Computed values

r²SCAN gives the Σ9 (221) symmetric tilt grain boundary about the [1-10] axis in CsCl-type RuAl with P in place of Al (solute concentration per unit boundary area: 1.25 nm⁻²) (remark: not checked against measurements) an E_seg (best site, relative to the matching site in bulk RuAl, negative if bound) of -0.63 eV.